InGa$_{2}$P$_{3}$ (space group P3m1, trigonal), Cd$_{\mathrm{Ga}}$ center (site 1 of 2), 1 in 8 by GGA-PBEsol -> substitution energy 1.33 eV
Sn$_{5}$Ge$_{4}$Si (space group Cm, monoclinic), In$_{\mathrm{Sn}}$ center (site 3 of 5), 1 in 15 by GGA-PBE (remark: doubtful: it includes the strain energy of another functional's geometry) -> substitution energy 0.20 eV
Cd3ZnS2Se2 (space group P3m1), Mg substituting for Zn, 1 in 4 by PBE+D4 (remark: doubtful: it includes the strain energy of another functional's geometry) -> substitution energy -1.34 eV
InGaN$_{2}$ (space group P3m1, trigonal), Si$_{\mathrm{N}}$ center (site 3 of 6), 1 in 18 by PET-OMat-S (machine-learned potential) -> substitution energy 3.34 eV
Zr$_{3}$TiN$_{4}$ (space group P4/mmm, tetragonal), Cl$_{\mathrm{N}}$ center (next to 1 Ti and 5 Zr), 1 in 16 by PET-OMAD-S (machine-learned potential) -> substitution energy 4.01 eV
B2 RhAl, Fe$_{\mathrm{Rh}}$ center, 1 in 16 by GGA-PBE -> substitution energy 1.28 eV
NbWMoC$_{3}$ (space group P3m1, trigonal), B$_{\mathrm{C}}$ center (next to 3 Mo and 3 Nb), 1 in 12 by GGA-PBE -> substitution energy 0.93 eV
NbWS2Se2 (space group P-6m2), Sb substituting for Se, 1 in 8 by vdW-DF (remark: doubtful: it includes the strain energy of another functional's geometry) -> substitution energy 2.29 eV